Calculated properties

| crystal | case | functional | remark | reactive adsorption energy from the gas (negative if exothermic) [eV] |
|---|---|---|---|---|
| C2H4 on Si(111) whose top Si atoms each carry one H | coverage 0.87 per nm², reacted: C2H5 (with H from the surface, on Si) | RPBE-D3//r2SCAN+rVV10 | not checked against measurements; other products may be lower | -1.44 |
| 2,2,6,6-tetramethyl-3,5-heptanedione (enol) adsorbed on amorphous SiO2 with 4.1 Si-CH3 per nm² | coverage 0.34 per nm², reacted: C12H23O2 (with CH3 from the surface, on Si) | HSE06-D3//r2SCAN+rVV10 | not checked against measurements; one small patch, and a learned potential made the glass; other products may be lower | -1.31 |